First-principles data

| compound | method | remark | εs |
|---|---|---|---|
| amorphous Hf-Si-Al-O-N (cation ratio Hf:Si:Al = 60:29:11, N/(N+O) = 0.38) | r2SCAN meta-GGA | a learned potential made the glass | 15.577 |
| amorphous Ge–As–Se (22 at.% Ge, 42 at.% As and 36 at.% Se) | r2SCAN meta-GGA | a learned potential made the glass | 13.466 |
| amorphous BYMgOx (B:Y:Mg = 50:28:22) | r2SCAN meta-GGA | a learned potential made the glass | 10.505 |
| amorphous AlZnSiOx (Al:Zn:Si = 55:35:10) | r2SCAN meta-GGA | a learned potential made the glass | 9.701 |
| amorphous TaSiOx (Ta:Si = 51:49) | r2SCAN meta-GGA | a learned potential made the glass | 8.648 |
| amorphous silicon zirconium oxide (Si₀.₆₁Zr₀.₃₉O₂) | r2SCAN meta-GGA | a learned potential made the glass | 8.425 |
| amorphous InMgAlOx (In:Mg:Al = 68:18:14) | r2SCAN meta-GGA | a learned potential made the glass | 13.583 |
| amorphous In-Zn-O (cation ratio In:Zn = 51:49) | r2SCAN meta-GGA | a learned potential made the glass | 14.228 |
| amorphous Si-Ca-O-N (cation ratio Si:Ca = 56:44, N/(N+O) = 0.37) | r2SCAN meta-GGA | a learned potential made the glass | 10.642 |
| amorphous SiBAlOx (Si:B:Al = 66:29:5) | r2SCAN meta-GGA | a learned potential made the glass | 3.795 |
| amorphous hafnium yttrium lutetium oxide (Y/(Hf+Y+Lu) = 0.11, Lu/(Hf+Y+Lu) = 0.09) | r2SCAN meta-GGA | a learned potential made the glass | 18.482 |
| amorphous TaAlHfOx (Ta:Al:Hf = 59:22:19) | r2SCAN meta-GGA | a learned potential made the glass | 15.012 |
| amorphous aluminum hafnium oxide (Hf/(Al+Hf) = 0.07) | r2SCAN meta-GGA | a learned potential made the glass | 9.624 |
| amorphous Si51B27Ge22 oxide | r2SCAN meta-GGA | a learned potential made the glass | 4.173 |
| amorphous Si84B16 oxide | r2SCAN meta-GGA | a learned potential made the glass | 3.636 |
| amorphous zirconium silicon oxide (Zr₀.₇Si₀.₃O₂) | r2SCAN meta-GGA | a learned potential made the glass | 15.787 |
| amorphous TiNbHfOx (Ti:Nb:Hf = 64:22:14) | r2SCAN meta-GGA | a learned potential made the glass | 26.397 |
| amorphous titanium zirconium oxide (Ti₀.₅₅Zr₀.₄₅O₂) | r2SCAN meta-GGA | a learned potential made the glass | 25.417 |
| amorphous Si-Y-O-N (cation ratio Si:Y = 94:6, N/(N+O) = 0.78) | r2SCAN meta-GGA | a learned potential made the glass | 8.190 |
| amorphous AlGeCaBOx (Al:Ge:Ca:B = 67:15:13:5) | r2SCAN meta-GGA | a learned potential made the glass | 8.452 |
| amorphous Ge–As–Te–Se (17 at.% Ge, 8 at.% As, 30 at.% Te and 45 at.% Se) | r2SCAN meta-GGA | a learned potential made the glass | 13.231 |
| amorphous Hf54Si32Zr14 oxide | r2SCAN meta-GGA | a learned potential made the glass | 14.534 |
| amorphous SnInGeOx (Sn:In:Ge = 54:29:17) | r2SCAN meta-GGA | a learned potential made the glass | 13.970 |
| amorphous Sn-doped In₂O₃ (14 cation % Sn) | r2SCAN meta-GGA | a learned potential made the glass | 16.591 |
| amorphous In–Ge–Sb–Se (7 at.% In, 5 at.% Ge, 14 at.% Sb and 74 at.% Se) | r2SCAN meta-GGA | a learned potential made the glass | 15.549 |
| amorphous Si₀.₇₂₂N₀.₂₇₈:H (10 at.% H, mass density 2.243 g cm⁻³) | r2SCAN meta-GGA | a learned potential made the glass | 12.174 |
| amorphous SnZnGaOx (Sn:Zn:Ga = 75:18:7) | r2SCAN meta-GGA | a learned potential made the glass | 13.993 |
| amorphous indium tin gallium zinc oxide (Sn/(In+Sn+Ga+Zn) = 0.06, Ga/(In+Sn+Ga+Zn) = 0.05, Zn/(In+Sn+Ga+Zn) = 0.05) | r2SCAN meta-GGA | a learned potential made the glass | 16.686 |
| amorphous TaLaHfOx (Ta:La:Hf = 40:36:24) | r2SCAN meta-GGA | a learned potential made the glass | 23.126 |
| amorphous Si-Al-O-N (cation ratio Si:Al = 52:48, N/(N+O) = 0.18) | r2SCAN meta-GGA | a learned potential made the glass | 6.820 |
| amorphous TaNbLaOx (Ta:Nb:La = 71:21:8) | r2SCAN meta-GGA | a learned potential made the glass | 22.157 |
| amorphous Zn60Sn30In10 oxide | r2SCAN meta-GGA | a learned potential made the glass | 13.544 |